| Formula | System | Method | Remark | Result |
|---|---|---|---|---|
| β-Si3N4(0001) termination carrying 6.0 NH2 + 6.0 NH per nm² | Mg atom (bonded to 7 C, and to N of the surface) of intact adsorbed MgCp2, coverage 0.67 per nm² | r2SCAN+rVV10 | partly dissociated, with a bond stretched by over 18% | minimum Mg–C bond length 2.32 angstrom; longest Mg–C bond length 2.50 angstrom; bond length between adsorbate Mg and surface N 2.17 angstrom; height above the topmost non-hydrogen atom of the adsorbate-free surface 2.2 angstrom |
| low quartz (silicon dioxide) | Tc(Si), charge +2, spin 1/2, about C2 symmetry, nucleus: Si with 4 O at 1.60 to 1.64 Å, 4.39 Å from the atom with the most spin, mean of 2 alike | HSE | the isotropic part lacks core polarization | smallest-magnitude principal value of the ²⁹Si hyperfine tensor 0.01 MHz; intermediate-magnitude principal value of the ²⁹Si hyperfine tensor -0.03 MHz; silicon-29 hyperfine interaction along the principal axis of strongest coupling -0.54 MHz |
| t-zirconium oxide | Mn(Zr) | DD-RSH-CAM | - | nearest-neighbour Mn–O distance, charge state -2 2.13 angstrom; Mn off-site displacement, q = -2 0.01 angstrom; nearest-neighbour Mn–O distance, charge state -3 2.12 angstrom; Mn off-site displacement, q = -3 0.09 angstrom |
| gas-phase dissociative electron attachment e⁻ + MgEt(OH) → Mg(OH)⁻ + C2H5 | - | CCSD(T)//ωB97X-D3(BJ) | not checked against measurements | reaction threshold energy from thermochemistry at 0 K 1.29 eV |